DFT results

Formula, Case, Functional, Result
Al(dmap)(CH3) adsorbed on Al-terminated θ-CuAl2(001), dmap: 1-dimethylamino-2-propoxide, rev-vdW-DF2, shortest Al_ads–Al_surf distance 2.60 angstrom; shortest O–Al bond length between adsorbate and surface 1.90 angstrom; Al–C bond length in the adsorbate 1.99 angstrom; longest intra-adsorbate C-C bond length 1.53 angstrom; Al–O bond length in the adsorbate 1.89 angstrom; C–O bond length in the adsorbate 1.45 angstrom
adsorbed Al(CH₃CH(CH₂)CH₃)2Br on the Al–Sc-terminated (111) surface of Al₃Sc, -, rev-vdW-DF2, shortest Al_ads–Al_surf distance 2.85 angstrom; shortest Al–Sc bond length between adsorbate and surface 3.31 angstrom; shortest Br–Sc bond length between adsorbate and surface 2.68 angstrom; Al–Br bond length in the adsorbate 2.51 angstrom; Al–C bond length in the adsorbate 2.01 angstrom; longest intra-adsorbate C-C bond length 1.54 angstrom
Al(C2H5)2(EtCp) adsorbed on Al-terminated RuAl(100), -, rev-vdW-DF2, shortest Al_ads–Al_surf distance 2.52 angstrom; shortest Al–Ru bond length between adsorbate and surface 2.73 angstrom; shortest C–Al bond length between adsorbate and surface 2.12 angstrom; longest aluminum-carbon bond length in the adsorbate 2.38 angstrom; longest intra-adsorbate C-C bond length 1.59 angstrom
AlH(N(CH3)2)2 adsorbed on Al-terminated γ-TiAl(110), -, rev-vdW-DF2, shortest Al_ads–Al_surf distance 2.58 angstrom; shortest Al–Ti bond length between adsorbate and surface 2.70 angstrom; shortest N–Al bond length between adsorbate and surface 2.08 angstrom; shortest H–Al bond length between adsorbate and surface 1.77 angstrom; longest aluminum-nitrogen bond length in the adsorbate 1.97 angstrom; C–N bond length in the adsorbate 1.48 angstrom